Computed values

Calculations on MnFeCo2P2 (space group Pmc21) with r2SCAN meta-GGA yield a resistivity times mean free path along worst axis of 63.2 ×10⁻¹⁶ Ω m² and a spin polarisation of current of 46 %.

Calculations on Zr$_4$RuPd (space group #65) with r2SCAN meta-GGA yield a resistivity times mean free path along worst axis of 19.5 ×10⁻¹⁶ Ω m².